r2SCAN run on nitrogen at the (10-12)[1-210] symmetric tilt grain boundary in hcp ruthenium, 0.69 nm² per solute atom (remark: only its sign was checked against measurements) finished: Rice-Wang change in work of separation per solute atom, solute left in its as-cleaved position (negative if embrittling) = -1.28 eV, change in the Griffith work of interfacial separation due to the solute (solute left at the site where cleavage finds it) = -0.30 J m-2
r2SCAN+rVV10 run on free-standing wurtzite (P6_3mc) AlN(11-20) slab with 10 cation layers, 3 HF adsorbed on each surface per 27 Å² cell (remark: not checked against measurements; sensitive to the arrangement of H) finished: vacuum-level difference ΔE_vac between the two sides (absolute value) = 0.01 eV, shift in bulk-based ionization potential from the bare-slab value (averaged over both surfaces) = 0.91 eV
r2SCAN run on amorphous InGaZnO_x (In/Ga/Zn molar ratio 5/1/3), O atom (bonded to 3 In; 3.97 Å from the defect) at interstitial H (charge +1; as a hydroxyl; nearest metals Zn at 2.4 Å, In at 2.6 Å, Ga at 2.6 Å, In at 2.8 Å and In at 3.1 Å) (remark: not checked against measurements; a learned potential made the glass; without the cell's charged background, about 0.2 eV higher per unit of positive charge; with the core hole its sign may differ) finished: ΔE_B(O 1s, initial state) with respect to the pristine-film O average = -0.49 eV, initial-state contribution to the O 1s binding energy shift, referenced to the same atom with no defect present = 0.04 eV
r2SCAN on HSE06 geometries run on HfSiO₄ (space group I4₁/amd, no. 141), V_Si defect, charge -2, spin 1, about C2 symmetry, nucleus: O with 2 Hf at 2.05 to 2.13 Å and 1 O at 2.22 Å, with the most spin, mean of 2 alike (remark: this charge is never the stable one; in a test radical the isotropic part was over 25% off the all-electron value) finished: ¹⁷O A_iso = -57.8 MHz, electron–nuclear dipolar coupling constant T for ¹⁷O (A∥ = A_iso + 2T) = -63.1 MHz
rev-vdW-DF2 run on reaction Ti(N(CH3)2)* + H* → Ti* + HN(CH3)2* on Si-terminated C49-TiSi2(021) (axes a < c < b) (remark: this method puts whole depositions too far uphill) finished: reaction energy at infinite separation of the adsorbed species = 0.75 eV
optB88-vdW//rev-vdW-DF2 run on acac loss from adsorbed SiI₃OC(CH₃)(CHC(CH₃)(O)), giving acac* + SiI₃*, on Co/Si-terminated CoSi(100), acac: acetylacetonate (remark: the same calculation in rev-vdW-DF2 missed its lab check; only an estimate, as no saddle converged; further bonds break past the saddle) finished: transition-state energy relative to the gas-phase reactant = -2.22 eV
r2SCAN+rVV10 run on fluorinated β-phase Ga₂O₃(010) with 11.6 F per square nanometre, ligand transfer F* + SiCl4 → Cl* + SiFCl3, which hands Cl to a top Ga atom (originally bonded to 3 F and 2 O; already with 2 Cl in place of as many F), in-plane supercell area: 1.37 nm2 (remark: the surface is metastable, as it has a lower form) finished: Cl-Ga separation at the saddle point (bond formed in the reaction) = 3.23 Å, Si-F separation at the saddle point (bond formed in the reaction) = 2.34 Å, Si-Cl separation at the saddle point (bond broken in the reaction) = 2.20 Å, F-Ga separation at the saddle point (bond broken in the reaction) = 1.82 Å, ν_imag of the transition state (lower bound) = 103 cm-1
PBEsol on HSE06 geometries run on C (space group Fd-3m, no. 227), Cl_C defect, charge 0, spin 3/2, about C2v symmetry, nucleus: C with 3 C at 1.47 to 1.51 Å and 1 Cl at 1.73 Å, 3.03 Å from the atom with the most spin, mean of 2 alike (remark: the ground state is unsure) finished: carbon-13 contact hyperfine coupling = 38.3 MHz, b(¹³C) (where A∥ = a + 2b) = 10.7 MHz, spin-up minus spin-down electron count in the atom's Voronoi cell = 0.267 electrons